At the RPBE//r2SCAN+rVV10 level, the reaction O-AlEt2* + OH → O-AlEt(CH2CH2)* + H2O (hydrogen abstraction by a radical; following O-H* + AlEt3 → O-AlEt2* + C2H6; the grafted Al is bonded to one O and one OH of the surface) on α-cristobalite SiO2(101) surface with 4.9 single silanol groups/nm² (cell area 1.63 nm²) (remark: not checked against measurements; no saddle was found) shows an overall activation energy (maximum energy increase from any state to any later state, including desorption) of 0.23 eV.